Calculated properties

Formula & Symmetry & System & Theory & Theoretical direct gap E$_g$,dir [eV] \\
\hline
NaYAsBr & R3m & biaxially strained by +2% in the (0001) plane, cell otherwise fixed & HSE & 3.061 \\
rhombohedral BiAlO3 & R3c & +1% biaxial strain in the (0001) plane & r²SCAN & 3.487 \\
Cs$_2$YAsSe & P$\bar{6}$m2 & - & PBEsol0 & 0.891 \\
calcium stannate & R3m & - & HSE06@PBE & 4.575 \\